* ordered ZnSe0.25S0.75 (space group P-43m), silicon at an interstitial site, chemically ordered alloy: r2SCAN with HSE06 band edges (remark: a lower state may be missing; an unsure finite-size correction; the host's gap may be too narrow; the guest may have taken a host atom's site) transition level ε(4+/2+) measured from the VBM 1.00 eV, transition level ε(4+/2+) measured down from the CBM 2.04 eV
* 4H-SiC (space group P63mc), vanadium (V, which isn't a vacancy) on Si's site next to interstitial H, in its lowest form at each charge: DFT (r2SCAN) (remark: not checked against measurements) transition level ε(2+/+) measured from the VBM 0.55 eV, rate of change with pressure of ET − EV for the (+2/+1) level 2 meV/GPa, pressure coefficient of the energy separation from the (+2/+1) level up to the CBM 0 meV/GPa